Mg₃Cd₂S₂Te₃ (R3m), biaxial ε_∥ = +1%, (0001) plane by PET-MAD-S 1.6 (machine-learned potential) -> volume 30 Å³ per atom